Calculated properties

With HSE06, we obtain for ZnO (zinc oxide) [No. 62] a calculated Eg (direct) of 2.58 eV and a calculated energy gap including spin-orbit interaction of 2.56 eV. As measured, ZnO (P63mc) has a band gap of 3.2 eV (bulk). As measured, ZnO (hexagonal) has a band gap of 3.3 eV (298 K, direct, approximate). With HSE06, we obtain for Ta2Tl4Se11 [No. 2] a calculated Eg (direct) of 1.69 eV, a calculated energy gap including spin-orbit interaction of 1.58 eV and a calculated direct gap Eg,dir with spin-orbit coupling included of 1.64 eV. Calculations on V4Cu3YO12 [No. 12] with HSE06 yield a calculated Eg (direct) of 0.81 eV. With r2SCAN+rVV10, we obtain for C14H13N3O4S [No. 2] a calculated Eg (direct) of 2.05 eV. With HSE06, we obtain for ScPbRbCl6 [No. 163] a calculated Eg (direct) of 5.03 eV, a calculated energy gap including spin-orbit interaction of 4.57 eV and a calculated direct gap Eg,dir with spin-orbit coupling included of 4.57 eV. Calculations on NpBe2CsCl8 [No. 148] with HSE06 yield a calculated Eg (direct) of 3.89 eV. With HSE06, we obtain for Th3PuO8 [R-3m] a calculated Eg (direct) of 2.93 eV. With HSE06, we obtain for ThAs8O18 [No. 15] a calculated Eg (direct) of 5.57 eV, a calculated energy gap including spin-orbit interaction of 5.49 eV and a calculated direct gap Eg,dir with spin-orbit coupling included of 5.57 eV. With HSE06, we obtain for GaCa2SbO6 [No. 14] a calculated Eg (direct) of 4.39 eV, a calculated energy gap including spin-orbit interaction of 4.28 eV and a calculated direct gap Eg,dir with spin-orbit coupling included of 4.39 eV. Calculations on NiMgRb2H6 [No. 164] with HSE06 yield a calculated Eg (direct) of 2.85 eV. With r2SCAN+U, we obtain for Ba7MnB6O18 [No. 148] a calculated Eg (direct) of 1.90 eV. Calculations on AuCaBr4 [No. 14] with HSE06 yield a calculated Eg (direct) of 1.28 eV and a calculated energy gap including spin-orbit interaction of 1.28 eV. With r2SCAN+U+rVV10, we obtain for InCrSn2Cl8 [P-1] a calculated Eg (direct) of 1.91 eV and a calculated energy gap including spin-orbit interaction of 1.85 eV. With HSE06, we obtain for Bi2Ba5O10 [No. 9] a calculated Eg (direct) of 2.83 eV, a calculated energy gap including spin-orbit interaction of 2.82 eV and a calculated direct gap Eg,dir with spin-orbit coupling included of 2.87 eV. With HSE06, we obtain for SnFeNa2F6 [No. 1] a calculated Eg (direct) of 3.57 eV and a calculated energy gap including spin-orbit interaction of 3.40 eV. Calculations on ZrBi2SrO6 [No. 146] with r2SCAN yield a calculated Eg (direct) of 3.60 eV and a calculated energy gap including spin-orbit interaction of 2.87 eV. With r2SCAN, we obtain for ReLiF6 [No. 148] a calculated Eg (direct) of 0.51 eV and a calculated energy gap including spin-orbit interaction of 0.20 eV. With GW (G0W0@r2SCAN), we obtain for SnWO4 [Pnna] a calculated Eg (direct) of 2.63 eV, a Z_VBM of 0.77, a quasiparticle weight at the conduction band minimum of 0.77, a calculated energy gap including spin-orbit interaction of 2.52 eV and a calculated direct gap Eg,dir with spin-orbit coupling included of 2.54 eV. Measurements on SnWO4 (Pnna) find a band gap of 1.7 eV (α, approximate). Measurements on SnWO4 (β, P213) find a band gap of 2.7 eV (approximate). With HSE06, we obtain for Y2Tl2Te3Se [No. 156] a calculated Eg (direct) of 2.31 eV, a calculated energy gap including spin-orbit interaction of 0.98 eV and a calculated direct gap Eg,dir with spin-orbit coupling included of 2.11 eV. With r2SCAN+U, we obtain for KSrMoF6 [P-31c] a calculated Eg (direct) of 4.25 eV. With HSE06, we obtain for Tl5ScS4 [C2/m] a calculated Eg (direct) of 2.01 eV, a calculated energy gap including spin-orbit interaction of 0.71 eV and a calculated direct gap Eg,dir with spin-orbit coupling included of 1.75 eV. Calculations on RbAsTe2 [No. 1] with r2SCAN+rVV10 yield a calculated Eg (direct) of 0.60 eV and a calculated energy gap including spin-orbit interaction of 0.50 eV. With HSE06, we obtain for MnSiS4 [No. 12] a calculated Eg (direct) of 1.43 eV. With HSE06, we obtain for RbKCdCl4 [I4mm] a calculated Eg (direct) of 5.06 eV and a calculated energy gap including spin-orbit interaction of 4.62 eV. With HSE06, we obtain for YScB2O6 [No. 148] a calculated Eg (direct) of 6.61 eV and a calculated energy gap including spin-orbit interaction of 6.61 eV. Calculations on rutile VO2 [P42/mnm] with GW (G0W0@HSE06) yield a calculated Eg (direct) of 1.80 eV, a calculated energy gap including spin-orbit interaction of 1.57 eV, a VBM splitting between the two spin channels of 0.63 eV, a CBM splitting between the two spin channels of 0.71 eV, a Z_VBM of 0.73 and a quasiparticle weight at the conduction band minimum of 0.73. Experiment gives VO2 (monoclinic M) a band gap of 0.7 eV (approximate, insulating low-temperature phase). Calculations on C18H16CoN6O2S2 [No. 2] with HSE06 yield a calculated Eg (direct) of 3.01 eV. Calculations on C16H19OP [No. 7] with r2SCAN+rVV10 yield a calculated Eg (direct) of 4.28 eV. With HSE06, we obtain for TlCm3O6 [Cmc21] a calculated Eg (direct) of 1.96 eV. With HSE06, we obtain for UCs2OCl5 [No. 107] a calculated Eg (direct) of 3.71 eV. Calculations on C11H14BrNO2 [P-1] with HSE06 yield a calculated Eg (direct) of 4.69 eV and a calculated energy gap including spin-orbit interaction of 4.69 eV. Calculations on Pu3SrCs2O12 [No. 166] with HSE06 yield a calculated Eg (direct) of 2.73 eV.